a-InGaZnO4 (low density, 4.75 g/cc), O atom (bonded to 2 In and 1 Zn at 1.94 to 2.07 Å), melt-quench model no. 5, without defects | LAK on r2SCAN geometries (remark: such values missed their lab check; a learned potential made the glass; the sign means little, as η is near 1) | C_Q(¹⁷O) -5.17 MHz